DFT results

formula & case & method & remark & result \\
\hline
amorphous Ga2O3 & Ga atom (bonded to 4 O; to 5 O without the defect; 2.29 Å from the defect) at an O vacancy (charge +2; the missing O was bonded to 4 Ga; nearest metals Ga at 2.1 Å, Ga at 2.2 Å, Ga at 2.3 Å, Ga at 2.5 Å and Ga at 3.4 Å) & LAK on r2SCAN geometries & such values missed their lab check; a learned potential made the glass & quadrupole coupling C_Q of ⁷¹Ga -22.9 MHz \\
amorphous Ga-Zn mixed oxide with a molar Ga-to-Zn ratio of 5:1 & Ga atom (bonded to 5 O at 1.83 to 2.10 Å), defect-free, quenched sample 8 & r²SCAN & such values missed their lab check; a learned potential made the glass; the sign means little, as η is near 1 & quadrupole coupling C_Q of ⁷¹Ga 23.8 MHz; field-gradient asymmetry η 0.97 \\
amorphous In-Ga mixed oxide with a molar In-to-Ga ratio of 1:2 & Ga atom (bonded to 4 O; 3.82 Å from the defect) at an O vacancy holding one H (charge -1; as H on metal; the missing O was bonded to 1 In and 2 Ga; nearest metals Ga at 1.6 Å, In at 1.7 Å, Ga at 2.1 Å, Ga at 3.2 Å and Ga at 3.8 Å) & LAK on r2SCAN geometries & such values missed their lab check; a learned potential made the glass; metals trap two of the electrons, and in HSE06 such forms are almost never as stable as charge +1 & quadrupole coupling C_Q of ⁷¹Ga -10.0 MHz \\
amorphous mixed oxide of indium, gallium and zinc in the atomic proportions 1:4:1 & Ga atom (bonded to 4 O; 2.84 Å from the defect) at interstitial H (charge -1; as H on metal; nearest metals Ga at 1.6 Å, Zn at 1.8 Å, Ga at 2.8 Å, Ga at 2.9 Å and Ga at 3.0 Å) & LAK on r2SCAN geometries & such values missed their lab check; a learned potential made the glass; usually not the lowest form at this charge & quadrupole coupling C_Q of ⁷¹Ga -22.9 MHz \\
a-InGaZnO₄ (cooling rate 3 K/ps) & Ga atom (bonded to 4 O; 3.22 Å from the defect) at an O vacancy with one H 2.3 Å away (charge -1; as H on metal; the missing O was bonded to 2 In and 1 Ga; the metals nearest to the vacant site are Ga at 1.4 Å, In at 1.8 Å, In at 2.2 Å, Ga at 3.3 Å and Zn at 3.5 Å) & LAK on r2SCAN geometries & such values missed their lab check; a learned potential made the glass; metals trap two of the electrons, and in HSE06 such forms are almost never as stable as charge +1; the sign means little, as η is near 1 & quadrupole coupling C_Q of ⁷¹Ga 15.1 MHz \\
amorphous Ga-Zn oxide (Ga:Zn = 2:1) & Ga atom (bonded to 5 O; to 4 O without the defect; 2.98 Å from the defect) at interstitial H (charge -1; as H on metal; nearest metals Ga at 1.6 Å, Zn at 1.8 Å, Ga at 3.0 Å, Ga at 3.1 Å and Ga at 3.2 Å) & HSE06 on r2SCAN geometries & such values missed their lab check; a learned potential made the glass; usually not the lowest form at this charge; includes a lasting rearrangement of the glass & quadrupole coupling C_Q of ⁷¹Ga -16.6 MHz \\
amorphous In-Ga oxide (In:Ga = 2:1) & Ga atom (bonded to 5 O at 1.85 to 2.24 Å), defect-free, quenched sample 5 & HSE06 on r2SCAN geometries & such values missed their lab check; a learned potential made the glass & quadrupole coupling C_Q of ⁷¹Ga 17.5 MHz \\
amorphous Ga-Zn mixed oxide with a molar Ga-to-Zn ratio of 1:1 & Ga atom (bonded to 4 O; 3.46 Å from the defect) at an O vacancy holding two H (charge +2; as one H on metal and a hydroxyl; the missing O was bonded to 2 Ga and 1 Zn; nearest metals Ga at 1.5 Å, Zn at 2.4 Å, Ga at 2.5 Å, Zn at 3.1 Å and Zn at 3.3 Å) & r²SCAN & such values missed their lab check; a learned potential made the glass & quadrupole coupling C_Q of ⁷¹Ga -13.1 MHz; field-gradient asymmetry η 0.17 \\
amorphous In-Ga mixed oxide with a molar In-to-Ga ratio of 1:5 & Ga atom (bonded to 4 O; 3.92 Å from the defect) at an O vacancy holding one H (charge +1; as H on metal; the missing O was bonded to 3 Ga; nearest metals Ga at 1.9 Å, Ga at 2.2 Å, Ga at 2.5 Å, Ga at 3.4 Å and Ga at 3.4 Å) & r²SCAN & such values missed their lab check; a learned potential made the glass; includes a lasting rearrangement of the glass & quadrupole coupling C_Q of ⁷¹Ga -22.3 MHz; field-gradient asymmetry η 0.29 \\
amorphous mixed oxide of indium, gallium and zinc in the atomic proportions 1:3:6 & Ga atom (bonded to 4 O; 2.63 Å from the defect) at interstitial H (charge -1; as a hydroxyl; nearest metals Zn at 2.4 Å, Zn at 2.4 Å, Ga at 2.6 Å, In at 2.7 Å and Ga at 3.0 Å) & HSE06 on r2SCAN geometries & such values missed their lab check; a learned potential made the glass; metals trap two of the electrons, and in HSE06 such forms are almost never as stable as charge +1; includes a lasting rearrangement of the glass & quadrupole coupling C_Q of ⁷¹Ga -6.3 MHz \\
amorphous mixed oxide of indium, gallium and zinc in the atomic proportions 2:1:3 & Ga atom (with a share of the trapped electrons; neighbours O at 1.83, 1.94 and 1.98 Å; nearest metal In at 2.70 Å; 3.02 Å from the defect) at an O vacancy holding one H (charge -1; as H on metal; the missing O was bonded to 2 In, 1 Ga and 1 Zn; nearest metals In at 2.0 Å, In at 2.2 Å, Zn at 2.5 Å, Ga at 3.0 Å and Zn at 3.1 Å) & r²SCAN & such values missed their lab check; a learned potential made the glass; metals trap two of the electrons, and in HSE06 such forms are almost never as stable as charge +1 & quadrupole coupling C_Q of ⁷¹Ga 25.6 MHz; field-gradient asymmetry η 0.82 \\
amorphous In-Ga-Zn oxide (In:Ga:Zn = 2:3:1) & Ga atom (neighbours O at 1.86, 1.89, 2.01 and 2.17 Å; H at 1.62 Å; nearest metal In at 3.28 Å; 1.62 Å from the defect) at an O vacancy holding one H (charge -1; as H on metal; the missing O was bonded to 2 In and 2 Ga; nearest metals Ga at 1.8 Å, In at 2.4 Å, Ga at 2.5 Å, In at 3.1 Å and In at 3.3 Å) & HSE06 on r2SCAN geometries & such values missed their lab check; a learned potential made the glass; it may ionize in a larger cell; metals trap two of the electrons, and in HSE06 such forms are almost never as stable as charge +1 & quadrupole coupling C_Q of ⁷¹Ga -23.1 MHz; field-gradient asymmetry η 0.54 \\
amorphous mixed oxide of indium, gallium and zinc in the atomic proportions 3:2:1 & Ga atom (bonded to 4 O; 3.87 Å from the defect) at interstitial H (charge -1; as a hydroxyl; nearest metals Ga at 2.4 Å, In at 2.5 Å, In at 2.8 Å, In at 3.0 Å and In at 3.6 Å) & HSE06 on r2SCAN geometries & such values missed their lab check; a learned potential made the glass; it may ionize in a larger cell; metals trap two of the electrons, and in HSE06 such forms are almost never as stable as charge +1 & quadrupole coupling C_Q of ⁷¹Ga 15.6 MHz \\
amorphous Ga-Zn mixed oxide with a molar Ga-to-Zn ratio of 1:2 & Ga atom (bonded to 4 O; 3.51 Å from the defect) at interstitial H (charge -1; as a hydroxyl; nearest metals Ga at 2.5 Å, Zn at 2.6 Å, Ga at 2.7 Å, Zn at 2.7 Å and Zn at 2.7 Å) & r²SCAN & such values missed their lab check; a learned potential made the glass; metals trap two of the electrons, and in HSE06 such forms are almost never as stable as charge +1 & quadrupole coupling C_Q of ⁷¹Ga 10.4 MHz; field-gradient asymmetry η 0.46 \\
amorphous In-Ga-Zn oxide (In:Ga:Zn = 1:3:2) & Ga atom (bonded to 5 O; 3.63 Å from the defect) at interstitial H (charge -1; as a hydroxyl; nearest metals Ga at 2.3 Å, Zn at 2.5 Å, Zn at 3.0 Å, In at 3.2 Å and Zn at 3.4 Å) & r²SCAN & such values missed their lab check; a learned potential made the glass; metals trap two of the electrons, and in HSE06 such forms are almost never as stable as charge +1 & quadrupole coupling C_Q of ⁷¹Ga -20.2 MHz; field-gradient asymmetry η 0.45 \\
amorphous mixed oxide of indium, gallium and zinc in the atomic proportions 2:1:1 & Ga atom (bonded to 4 O; 2.52 Å from the defect) at an O vacancy holding one H (charge -1; as H on metal; the missing O was bonded to 3 In and 1 Zn; nearest metals In at 1.8 Å, In at 2.1 Å, Zn at 2.2 Å, In at 2.3 Å and Ga at 3.2 Å) & HSE06 on r2SCAN geometries & such values missed their lab check; a learned potential made the glass; it may ionize in a larger cell; metals trap two of the electrons, and in HSE06 such forms are almost never as stable as charge +1 & quadrupole coupling C_Q of ⁷¹Ga 17.3 MHz \\
amorphous In-Ga oxide (In:Ga = 1:1) & Ga atom (bonded to 4 O; 3.64 Å from the defect) at an O vacancy holding one H (charge +1; as H on metal; the missing O was bonded to 2 In and 1 Ga; nearest metals Ga at 1.7 Å, In at 2.2 Å, In at 2.3 Å, In at 3.6 Å and In at 3.7 Å) & r²SCAN & such values missed their lab check; a learned potential made the glass; the sign means little, as η is near 1 & quadrupole coupling C_Q of ⁷¹Ga -19.0 MHz; field-gradient asymmetry η 0.95 \\
amorphous mixed oxide of indium, gallium and zinc in the atomic proportions 1:1:2 & Ga atom (bonded to 4 O; 2.86 Å from the defect) at interstitial H (charge -1; as a hydroxyl; nearest metals Zn at 2.4 Å, In at 2.6 Å, In at 2.7 Å, Ga at 2.9 Å and Zn at 2.9 Å) & LAK on r2SCAN geometries & such values missed their lab check; a learned potential made the glass; it may ionize in a larger cell; metals trap two of the electrons, and in HSE06 such forms are almost never as stable as charge +1; includes a lasting rearrangement of the glass & quadrupole coupling C_Q of ⁷¹Ga -9.9 MHz \\